formula, space group, experimental value, method, remark, result
C32H20Cl4Cu2N2O8, C2/m, -, r²SCAN+rVV10, -, ⟨V_Bader⟩(N) 13.0 Å³; ⟨V_Bader⟩(H) 6.2 Å³; ⟨V_Bader⟩(Cu) 9.1 Å³; ⟨V_Bader⟩(C) 10.2 Å³; ⟨V_Bader⟩(O) 15.1 Å³; ⟨V_Bader⟩(Cl) 29.5 Å³
cubic yttrium oxide fluoride, "F4̄3m, no. 216", YOF (orthorhombic): refractive index 1.76 (at 589 nm), r²SCAN shifted to the HSE06 gap, -, long-wavelength limit of the optical refractive index n∞ 1.78; electronic part of the relative permittivity (εel) 3.16; refractive index n (λ = 589 nm) 1.80; Abbe number 59; direct absorption onset at α = 1 μm⁻¹ 7.57 eV; calculated blueshift of the absorption onset from the bandgap 0.03 eV
Ca-Au-Zn compound CaAuZn₂, "Cmcm, no. 63", -, r2SCAN, -, reflectance at 450 nm 72 %; reflectance at 550 nm 76 %; reflectance at 633 nm 75 %; reflectance at 650 nm 75 %
barium aluminum americium oxide (Ba₂AlAmO₅), "P2₁, no. 4", -, r2SCAN, -, Am spin moment magnitude (with SOC) 5.09 μ_B; total spin moment (SOC included) 5.85 μB per formula unit
copper zinc silicide (Cu₃ZnSi), "R3̄m, no. 166", -, r2SCAN, -, ε2 at 0.5 eV excluding the intraband (Drude) term 68; ε2 at 0.75 eV excluding the intraband (Drude) term 49; ε2 at 1 eV excluding the intraband (Drude) term 47; ε2 at 1.25 eV excluding the intraband (Drude) term 63; ε2 at 1.5 eV excluding the intraband (Drude) term 57; ε2 at 2 eV excluding the intraband (Drude) term 20
sodium iron selenide (Na₃FeSe₃), "P2₁/c, no. 14", -, r2SCAN, -, E_hull 0.0 meV/atom; cohesive energy 3.25 eV per atom; volumetric mass density 3.48 g/cm3
Cu₂UO₂(PO₄)₂, "C2/m, no. 12", -, r²SCAN shifted to the HSE06 gap, -, 589 nm refractive index along an indicatrix axis inclined at 14° to a 1.76; b-axis refractive index at 589 nm 1.85; n(589 nm) at 31° from c 1.88
sodium silver chloride (Na₂Ag₃Cl₈), "C2/m, no. 12", -, HSE06, -, calculated direct band gap 0.53 eV
Fr-K-Ga compound FrK₂Ga₉, "I4̄m2, no. 119", -, r2SCAN, -, effective mass of conduction electrons within the a–b plane 0.50 m0; me* along c 0.35 m0
yttrium magnesium zirconium nitride (YMgZr₂N), "P4/mmm, no. 123", -, r2SCAN, -, frequency of the uppermost Zr NQR line 20.6 MHz; nitrogen electric field gradient (Vzz) 0.87 ×10²¹ V/m²; η of the EFG at N 0.00; abs(CQ) for N 0.428 MHz; frequency of the uppermost N NQR line 0.321 MHz
Ra₂H₂Po, "I4/mmm, no. 139", -, r²SCAN shifted to the HSE06 gap+SOC, -, "calculated blueshift of the absorption onset from the bandgap 0.29 eV; direct absorption onset at α = 10 μm⁻¹ 3.01 eV; direct absorption coefficient at 589 nm 2.4 per μm; ideal solar cell efficiency η (thickness L = 0.5 μm, direct absorption) 21.6 %"
strontium aluminum niobium oxide (SrAlNbO₅), "C2/c, no. 15", -, r2SCAN, -, E_hull 21 meV/atom; cohesive energy 6.47 eV per atom; volumetric mass density 4.49 g/cm3
Cr-Rh compound CrRh₂, "P6₃/mmc, no. 194", -, r2SCAN, -, lightness (L*) 87; CIE a* -1; CIELAB yellow-blue coordinate b* 0.00; C*ab 1
Cu₂BS₃, "Cmc2₁, no. 36", -, r2SCAN, -, maximum ρλ over the transport axes 26.2 ×10⁻¹⁶ Ω m²
rubidium calcium neptunium oxide (Rb₃CaNp₂O₉), "P3̄m1, no. 164", -, HSE06, -, calculated energy band gap 2.3 eV
VMn2Fe, F-43m, -, r2SCAN, -, net magnetic moment μ 1.8 μ_B/atom
Fe2PdAl3, P4/mmm, -, r2SCAN, "With all its spins parallel, the crystal lies 37 meV per spin above this order in r2SCAN, which is far less than in the model. So its spins don't follow the model, and none of these values can be relied on", Néel temperature 582 K; T_ord (mean field) 898 K; Curie-Weiss temperature θCW -388 K; total magnon bandwidth W_mag 405 meV; maximum magnon propagation speed 100 km/s; minimum spin-wave velocity 51 km/s
chromium tin telluride (CrSnTe₃), "R3̄, no. 148", -, r²SCAN+rVV10, -, N(EF) with SOC 0.46 per eV per atom
K2Na(CO3)(HCO3)·2H2O, Pnma, -, r²SCAN+rVV10, -, ⟨V_Bader⟩(K) 19.1 Å³; ⟨V_Bader⟩(Na) 8.6 Å³; ⟨V_Bader⟩(H) 1.6 Å³; ⟨V_Bader⟩(C) 3.7 Å³; ⟨V_Bader⟩(O) 17.4 Å³
GaSbTe₃, "P2₁/m, no. 11", -, r²SCAN+rVV10, -, number of electrons in occupied 4s states per Ga atom 1.2; occupied Ga 4s band centre relative to the VBM -7.24 eV; number of electrons in occupied 4p states per Ga atom 1.9; number of electrons in occupied 5s states per Sb atom 1.9; occupied Sb 5s band centre relative to the VBM -8.81 eV; number of electrons in occupied 5p states per Sb atom 2.7
Sc3NiZn, Cmcm, -, r2SCAN, -, logarithmic derivative of the magnetic moment with respect to volume -0.35; incompressibility K 81.4 GPa
PbCuPuS3, P21/m, -, r²SCAN shifted to the HSE06 gap, -, long-wavelength limit of the optical refractive index n∞ 2.84; electronic part of the relative permittivity (εel) 8.07; refractive index n (λ = 589 nm) 3.36; static electronic birefringence 0.208; double refraction for 589 nm light 0.577; direct absorption onset at α = 1 μm⁻¹ 1.96 eV
La-Ni-Rh compound La₂NiRh₂, "Cmce, no. 64", -, r2SCAN, -, maximum ρλ over the transport axes 33.2 ×10⁻¹⁶ Ω m²
sodium indium tin bromide (NaInSn₂Br₈), "P2/m, no. 10", -, r²SCAN+rVV10 shifted to the HSE06 gap, -, b-axis refractive index at 589 nm 2.32; 589 nm refractive index along an indicatrix axis inclined at 15° to a 2.37; n(589 nm) at 17° from c 2.44